Computed values

At the DFT-r2SCAN level, the (101) face of Cu2VO4 (No. 141) shows a work function of 5.23 eV.